{"compound": "H2O–ScSi(010) adsorption system (scandium/silicon surface termination, Miller indices in the c < a < b setting)", "method": "rev-vdW-DF2", "remark": "this method missed its lab check on binding energies", "free energy of adsorption with harmonic vibrational contributions at 200 °C and 10 Pa [eV]": 0.21, "free energy of adsorption with harmonic vibrational contributions at 300 °C and 10 Pa [eV]": 0.42, "free energy of adsorption with harmonic vibrational contributions at 400 °C and 10 Pa [eV]": 0.63}
{"compound": "bare Mo(110)", "system": "ordered monolayer of the thiol C12H26S (R-SH → RS* + ½ H2, R = dodecyl), 3.58 molecules per nm², 1 per cell", "method": "rev-vdW-DF2", "remark": "this kind of calculation missed its lab check; such tilts were far too large", "chain tilt θt away from the perpendicular to the surface [deg]": 49}
{"compound": "breakup of the free negative ion MnCl(CO)4⁻ into Mn(CO)4⁻ and Cl fragments", "method": "ωB97M-V//ωB97X-D3(BJ)", "remark": "not checked against measurements; far from the other functionals; the double hybrid and the other functionals disagree", "dissociation energy at 0 K [eV]": 4.18}
{"compound": "amorphous SiO2 with 4.1 OH per nm²", "system": "reaction O-H* + HfCl4 → O-HfCl3* + HCl at a full inhibitor layer of (3-aminopropyl)triethoxysilane (bound by APTES + H* → SiC7H18NO2* + C2H6O; 1.4 per nm²), less one molecule per cell,, 1.45 nm² cell", "method": "optB88-vdW//r²SCAN+rVV10", "remark": "not checked against measurements; one patch of a glass that a learned potential made; the slab has a lower form", "saddle-point energy relative to the isolated reactants [eV]": -0.98, "reaction barrier from the adsorbed state [eV]": 0.77, "shift of the transition-state energy by the inhibitor, inhibited less uninhibited surface, each at its best site [eV]": -0.29, "adsorbed-product state energy with respect to the isolated reactants [eV]": -1.07, "E(separated products) − E(separated reactants) [eV]": -0.91}
{"compound": "NbC", "space_group": "Fm-3m", "system": "Co migration by the vacancy mechanism, on C's site, paired with a vacancy of C", "method": "optB86b-vdW on r²SCAN geometries", "remark": "not checked against measurements; activation energies built on it missed their lab check", "migration barrier in all three dimensions [eV]": 2.38, "E_saddle,max (solute hops) − E_min (solute–vacancy pair) [eV]": 1.44}
{"compound": "Ti-Pd compound Ti3Pd5", "space_group": "P4/mmm, No. 123", "system": "relaxed using the r2SCAN functional", "method": "LAK + Boltzmann transport with a constant mean free path", "remark": "the same calculation in r2SCAN missed its lab check; the lattice has imaginary phonons at 295 K in one or more functionals; the mean Hall coefficient's sign depends on the scattering that is assumed; so anisotropic that a polycrystal's value can lie far from the mean", "ordinary Hall effect (OHE) coefficient in a weak a-axis magnetic field at 295 K (negative for electrons) [×10⁻¹⁰ m³/C]": -0.277, "low-field ordinary RH (295 K, H ∥ c) [×10⁻¹⁰ m³/C]": 1.06, "direction-averaged ordinary low-field Hall coefficient RH at 295 K (negative for electrons) [×10⁻¹⁰ m³/C]": 0.169}
{"compound": "gas-phase reaction Al(NEtMe)3 + NH3 → Al(NH2)(NEtMe)2 + HNEtMe", "method": "transition-state theory on r²SCAN-D4//PBE0-D3(BJ)", "remark": "not checked against measurements; the saddle lies below the separated products; the reactants first form a complex; the barrier from the reactants' complex may be much higher", "base-10 logarithm of the per-molecule reaction rate in s⁻¹ at 200 °C and p(co-reactant) = 100 Pa": 6.6, "base-10 logarithm of the per-molecule reaction rate in s⁻¹ at 300 °C and p(co-reactant) = 100 Pa": 5.8, "base-10 logarithm of the per-molecule reaction rate in s⁻¹ at 400 °C and p(co-reactant) = 100 Pa": 5.2}
{"compound": "wurtzite AlN co-doped with Zn (4.17% of cation sites) and Ge (4.17% of cation sites)", "system": "relaxed lattice parameters and positions (zero stress), one Al44Zn2Ge2N48 SQS, no configurational averaging", "method": "hybrid DFT (HSE06)", "piezoelectrically stiffened longitudinal sound velocity along the c axis [km s⁻¹]": 10.73}
{"compound": "Ti-Al compound TiAl3", "space_group": "I4/mmm, No. 139", "system": "vacancy-assisted Co migration, substitutional on the Al site, paired with V_Al", "method": "PBEsol on r²SCAN geometries", "remark": "not checked against measurements; activation energies built on it missed their lab check", "migration barrier within the (001) plane [eV]": 1.23, "Em (3D), upper bound [eV]": 1.79, "E_saddle,max (solute hops) − E_min (solute–vacancy pair) [eV]": 1.23}
{"compound": "180° domain wall on (100) in ferroelectric orthorhombic Pca2_1 ZrO2 with La substituted for Zr at the wall", "system": "DW type: tetragonal pattern conserved with no polar-layer offset, charge: -1, defect position in nonpolar parent cell: (0, 0, 0), DW area per defect: 51 Å², DW motion: O stays in its cation tetrahedron", "method": "HSE06 on r²SCAN+rVV10 geometries", "remark": "not checked against measurements; depends on the cell's width", "pristine-wall migration barrier for the same area of wall [eV]": 0.210}
{"compound": "TiN(100) surface without adsorbates", "system": "reaction RuO4 → RuO3* + O* (dissociative adsorption), surface cell area 1.16 nm²", "method": "r²SCAN+rVV10", "remark": "other bonds change too; the saddle covers only a later part of the step", "ZPE(TS) − ZPE(initial state of the path) [eV]": -0.01, "ZPE correction to the transition state energy, referenced to the separated reactants [eV]": 0.01}
{"compound": "Al", "space_group": "Fm-3m, No. 225", "system": "Nb_Al defect", "method": "RPBE", "remark": "the same calculation in PBEsol missed its lab check", "isotropic elastic dipole (positive for lattice expansion) [eV]": 0.2}